DFT results

crystal & symmetry & method & result \\
\hline
tetragonal CeZr3O8 & I-42m & r2SCAN & elongation of the equilibrium shape 1; flatness of the equilibrium shape 1.097; mean surface energy of the equilibrium shape 1.17 J/m²; formation energy of a 5 nm particle -3.567 eV per atom; sphericity of the equilibrium shape 0.92 \\
α-SrCr2O4 & - & r2SCAN & elongation of the equilibrium shape 1.02; flatness of the equilibrium shape 1.031; share of the equilibrium shape on its main form of face 34 %; mean surface energy of the equilibrium shape 1.40 J/m²; formation energy of a 5 nm particle -2.539 eV per atom; sphericity of the equilibrium shape 0.93 \\
orthorhombic Hf3ZnN & Cmcm & r2SCAN+rVV10 & elongation of the equilibrium shape 1.01; flatness of the equilibrium shape 1.05; share of the equilibrium shape on its main form of face 28 %; mean surface energy of the equilibrium shape 2.394 J/m²; formation energy of a 5 nm particle -0.712 eV per atom; sphericity of the equilibrium shape 0.95 \\
CaIrSn & Pnma & r2SCAN+rVV10 & elongation of the equilibrium shape 1.01; flatness of the equilibrium shape 1.097; share of the equilibrium shape on its main form of face 28 %; mean surface energy of the equilibrium shape 1.25 J/m²; formation energy of a 5 nm particle -0.426 eV per atom; sphericity of the equilibrium shape 0.95 \\
Y10C3Bi4 & I4/mmm & r2SCAN & elongation of the equilibrium shape 1; flatness of the equilibrium shape 1.63; share of the equilibrium shape on its main form of face 44 %; mean surface energy of the equilibrium shape 0.676 J/m²; formation energy of a 5 nm particle -0.590 eV per atom; sphericity of the equilibrium shape 0.83 \\
orthorhombic Ca5Tl2Bi6 & Pbam & r2SCAN+rVV10 & elongation of the equilibrium shape 1.12; flatness of the equilibrium shape 1.15; share of the equilibrium shape on its main form of face 35 %; mean surface energy of the equilibrium shape 0.61 J/m²; formation energy of a 5 nm particle -0.543 eV per atom; sphericity of the equilibrium shape 0.94 \\
O3-KCrO2 & - & r2SCAN & elongation of the equilibrium shape 1; flatness of the equilibrium shape 1.08; share of the equilibrium shape on its main form of face 82 %; mean surface energy of the equilibrium shape 0.68 J/m²; formation energy of a 5 nm particle -2.077 eV per atom; sphericity of the equilibrium shape 0.852 \\
orthorhombic FeCo2Sn3 & Pmma & r2SCAN & elongation of the equilibrium shape 1.02; flatness of the equilibrium shape 1.118; mean surface energy of the equilibrium shape 1.06 J/m²; formation energy of a 5 nm particle 0.215 eV per atom; sphericity of the equilibrium shape 0.94 \\
Zr5CrSb2 & I4/mcm & r2SCAN & elongation of the equilibrium shape 1.14; flatness of the equilibrium shape 1; mean surface energy of the equilibrium shape 1.45 J/m²; formation energy of a 5 nm particle -0.290 eV per atom; sphericity of the equilibrium shape 0.96 \\
tetragonal TbPtIn5 & P4/mmm & r2SCAN+rVV10 & elongation of the equilibrium shape 1; flatness of the equilibrium shape 1.036; mean surface energy of the equilibrium shape 0.92 J/m²; formation energy of a 5 nm particle -0.394 eV per atom; sphericity of the equilibrium shape 0.93 \\
tetragonal HfTaN & P4/nmm & r2SCAN & elongation of the equilibrium shape 1; flatness of the equilibrium shape 1.06; share of the equilibrium shape on its main form of face 43.3 %; mean surface energy of the equilibrium shape 2.12 J/m²; formation energy of a 5 nm particle -0.978 eV per atom; sphericity of the equilibrium shape 0.87 \\
monoclinic Ni5O4(AsO4)2 & C2/m & r2SCAN & elongation of the equilibrium shape 1.08; flatness of the equilibrium shape 1.1; share of the equilibrium shape on its main form of face 29 %; mean surface energy of the equilibrium shape 1.023 J/m²; formation energy of a 5 nm particle -1.058 eV per atom; sphericity of the equilibrium shape 0.92 \\